First-principles data

- CoPdPt2O6 (Cmmm), at 600 K: r2SCAN+U cubic force at classical thermal amplitudes (% of harmonic) 16, percent of heat-carrying phonon scattering due to four-phonon processes 15, 100 × κC/(κP + κC) 2
- CaSnV2O8 (C2/m), valence-band holes: HSE06 + spin-orbit coupling Seebeck coefficient at 300 K and a carrier concentration of 1e+18 cm⁻³ 611 uV/K, Seebeck coefficient at 300 K and a carrier concentration of 1e+19 cm⁻³ 413 uV/K, Seebeck coefficient at 300 K and a carrier concentration of 1e+20 cm⁻³ 224 uV/K, Seebeck coefficient at 300 K and a carrier concentration of 1e+21 cm⁻³ 83 uV/K
- FeAs4 (C2/m): r2SCAN + spin-orbit coupling (remark: The undoped crystal's own electrons and holes change the coefficient by 10 μV/K or more up to 10¹⁸ per cm³ at 300 K, up to 10¹⁹ at 600 K and up to 10²⁰ at 900 K, and the second set's often at heavier doping and lower temperature too. Those values hang on the gap, and on giving electrons and holes the same relaxation time. r2SCAN usually makes a gap too narrow. HSE06 gives these bands a gap of 0.66 eV) intrinsic Seebeck coefficient along the least conductive principal axis at 300 K -230 uV/K, intrinsic Seebeck coefficient along the least conductive principal axis at 600 K -156 uV/K, intrinsic Seebeck coefficient along the least conductive principal axis at 900 K -107 uV/K
- ThPtSn (F-43m): HSE06 + spin-orbit coupling intrinsic carrier conc. (T = 600 K) 1.4e+16 cm⁻³, intrinsic carrier conc. (T = 900 K) 6.6e+17 cm⁻³
- KNdPdO3 (C2/m): r2SCAN rms vibrational amplitude of potassium along a single axis at T = 298 K 0.112 angstrom, rms vibrational amplitude of neodymium along a single axis at T = 298 K 0.076 angstrom, rms vibrational amplitude of palladium along a single axis at T = 298 K 0.068 angstrom, rms vibrational amplitude of oxygen along a single axis at T = 298 K 0.092 angstrom
- UNCl (P4/nmm), at 600 K: r2SCAN cubic force at classical thermal amplitudes (% of harmonic) 16, percent of heat-carrying phonon scattering due to four-phonon processes 11, 100 × κC/(κP + κC) 5
- Ca2Ge7O16 (P-4b2), valence-band holes: r2SCAN + spin-orbit coupling (remark: The holes are so heavy that they may hop rather than move in bands, which the calculation assumes) highest power factor normalised by the relaxation time at 300 K 6.0 ×10¹⁰ W/(m K² s), highest power factor normalised by the relaxation time at 600 K 9.5 ×10¹⁰ W/(m K² s), highest power factor normalised by the relaxation time at 900 K 10 ×10¹⁰ W/(m K² s)
- corundum-type In2O3 (R-3c): r2SCAN Fröhlich binding energy for holes 277 meV, electron Fröhlich polaron binding energy 59 meV
- Ni3P (trinickel phosphide) (Cmcm): r2SCAN distance between the nearest nickel and phosphorus atoms 2.22 angstrom
- Ca2MnAs2 (Ibam), at 600 K: r2SCAN lattice thermal conductivity κL in the a direction 1.6 W/(m K), κL,b 1.2 W/(m K), κL along c 2.1 W/(m K)
- BiS2 (bismuth disulfide) (C2/m), T = 300 K: r2SCAN+rVV10 heat-carrier mean free path (median) 20 nm, median heat-carrier speed 1.6 km s⁻¹, median phonon lifetime (heat-carrying modes) 13 ps
- Cu4HfTe4 (I-42m), n-type carriers: HSE06 + spin-orbit coupling Seebeck coefficient at 600 K and a carrier concentration of 1e+18 cm⁻³ -660 uV/K, Seebeck coefficient at 600 K and a carrier concentration of 1e+19 cm⁻³ -462 uV/K, Seebeck coefficient at 600 K and a carrier concentration of 1e+20 cm⁻³ -267 uV/K, Seebeck coefficient at 600 K and a carrier concentration of 1e+21 cm⁻³ -99 uV/K
- DyTiO3Cl (C2/m), n-type carriers: r2SCAN + spin-orbit coupling (remark: The electrons are so heavy that they may hop rather than move in bands, which the calculation assumes) highest power factor normalised by the relaxation time at 300 K 8.7 ×10¹⁰ W/(m K² s), highest power factor normalised by the relaxation time at 600 K 13 ×10¹⁰ W/(m K² s), highest power factor normalised by the relaxation time at 900 K 15 ×10¹⁰ W/(m K² s)
- BaAu (Pnma): r2SCAN pressure derivative of the highest mode frequency 4.7 cm-1/GPa, Grüneisen parameter γi of the highest-wavenumber mode 1.60, minimum mode Grüneisen parameter for frequencies at or above 50 cm-1 1.0, bulk modulus of elasticity 34 GPa
- TlPO4 (thallium(III) phosphate) (Cmcm), T = 300 K: r2SCAN lattice thermal conductivity κL in the a direction 4.0 W/(m K), κL,b 2.1 W/(m K), κL along c 3.0 W/(m K)
- Ga4SnSb2Te (I-42m): r2SCAN and r2SCAN+rVV10 ωLO,max 244 cm^-1